Computed values

## ordered Ge1.5Si1.5N4 (space group Pm), under uniaxial strain of -1.5% in the [100] direction
PBEsol results
distance from N to its farthest first-shell neighbor: 1.852 angstrom
average lateral strain: 0.429 %

## AlB3N4 (space group Imm2), pressure: 2 GPa
PBE+D3(BJ) results
distance from N to its farthest first-shell neighbor: 1.565 angstrom
ΔV/V: -5.490 %

## ordered Zr0.2Ti0.8N (space group Immm), +2% (001) biaxial strain
r2SCAN results
distance from N to its farthest first-shell neighbor: 2.230 angstrom
relative change in the (001) interplanar spacing: -1.192 %

## ordered Hf0.6Zr0.4N (space group Immm), +2% (100) biaxial strain
r2SCAN results
distance from N to its farthest first-shell neighbor: 2.325 angstrom
relative change in the (100) interplanar spacing: -1.303 %